| Crystal | Space group | Theory | Nearest neighbours (Mn–O) [Å] | Nearest neighbours (K–O) [Å] | Nearest neighbours (Rb–O) [Å] |
|---|---|---|---|---|---|
| RbKMnO4 | Pnma, no. 62 | r2SCAN+U | 1.63 | 2.74 | 2.81 |